{"compound": "Cs2Te2 (010)", "space_group": "#55", "method": "r2SCAN+rVV10", "surface energy γ [J/m²]": 0.22}
{"compound": "LaSCl (lanthanum sulfide chloride)", "space_group": "#14", "system": "(100)-oriented surface", "method": "r2SCAN+rVV10", "surface energy γ [J/m²]": 0.41}
{"compound": "Ca3GeO", "space_group": "Pnma", "system": "(010) surface", "method": "r2SCAN", "remark": "may be polar", "surface energy γ [J/m²]": 1.12}
{"compound": "Ti4InAlN2", "space_group": "Pmmn", "system": "(010) surface", "method": "r2SCAN", "surface energy γ [J/m²]": 2.09}
{"compound": "Cs4Li4Cu2Ga2Se5S3", "space_group": "C2", "system": "(10-1) surface", "method": "r2SCAN", "surface energy γ [J/m²]": 0.43}
{"compound": "Ag2S", "space_group": "P212121", "system": "(102) surface", "method": "r2SCAN", "surface energy γ [J/m²]": 0.40}
{"compound": "Cs2W2O7 (cesium ditungstate)", "space_group": "#2", "system": "(010)-oriented surface", "method": "r2SCAN", "remark": "perhaps lowered by a distortion", "surface energy γ [J/m²]": 0.17}
{"compound": "Sn2Ca3GeTe6 (0001)", "space_group": "#164", "method": "r2SCAN+rVV10", "surface energy γ [J/m²]": 0.41}
{"compound": "AcNiC2", "space_group": "Amm2", "system": "(111) surface, no spin", "method": "PBEsol", "surface energy γ [J/m²]": 1.10}
{"compound": "GaZn3Mg8Se12 (30-1)", "space_group": "#8", "method": "r2SCAN", "remark": "may be polar", "surface energy γ [J/m²]": 0.48}
{"compound": "Nb4Hf3N8 (20-23)", "space_group": "#194", "method": "r2SCAN", "surface energy γ [J/m²]": 2.49}
{"compound": "Ni16Pt15AuGe7Si24B", "space_group": "P1", "system": "(011) surface, no spin", "method": "r2SCAN", "remark": "perhaps lowered by a distortion", "surface energy γ [J/m²]": 1.43}
{"compound": "Ir2TbP (10-1)", "space_group": "#14", "method": "r2SCAN", "surface energy γ [J/m²]": 1.48}
{"compound": "ReNb7Ta7IrO40 (010)", "space_group": "#1", "method": "r2SCAN", "surface energy γ [J/m²]": 0.81}
{"compound": "ReTa (100)", "space_group": "#221", "method": "r2SCAN", "surface energy γ [J/m²]": 3.76}
{"compound": "AlPd2O6 (110)", "space_group": "#136", "method": "r2SCAN", "surface energy γ [J/m²]": 1.19}